Simulation summary

According to r2SCAN with independent particles and HSE06's gap, where absorption reaches 1 per μm, β-Li3O4P in Pmn21 (gap: HSE06, wavelength: 589, thickness: 500) (remark: by direct transitions alone, 0.76 eV above the indirect gap) has an absorption onset (α = 1 μm⁻¹) of 8.77 eV.